Calculated properties

Crystal, System, Method, Remark, Result
"Al_4 on TiN(111):F, with F in all sites of the next N layer", lowest heaped or upright form, r²SCAN+rVV10, an idealized termination, "min. d(Al–Al), intracluster 2.51 Å; d_min to surface F 1.88 Å; Σq_Bader over the cluster atoms 0.52 e; sum of the Hirshfeld spin moments of the cluster atoms 0.4 μB; E_adh, frozen free-cluster reference (positive = bound) 0.52 eV"
a 3-atom Al cluster on bare C54-TiSi2(001), lowest flat-lying form, r²SCAN+rVV10, "the thin slab distorts; the surface is metastable, as it has a lower form", "min. d(Al–Al), intracluster 2.57 Å; d_min to surface Si 2.44 Å; Σq_Bader over the cluster atoms 1.87 e; sum of the Hirshfeld spin moments of the cluster atoms 0.0 μB; E_adh, frozen free-cluster reference (positive = bound) 7.87 eV"
Al_6 on ML 1T-HfS2, lowest heaped or upright form, r²SCAN+rVV10, -, "min. d(Al–Al), intracluster 2.52 Å; d_min to surface S 2.35 Å; Σq_Bader over the cluster atoms 3.59 e; sum of the Hirshfeld spin moments of the cluster atoms 0.0 μB; E_adh, frozen free-cluster reference (positive = bound) 4.30 eV"